Computed values

Ra2MgReO6 [Fm-3m, cubic] by hybrid DFT (HSE06) -> calculated direct band gap 1.25 eV
KMn(CO3)(PO4) [P2_1, monoclinic] by hybrid DFT (HSE06) -> calculated direct band gap 3.49 eV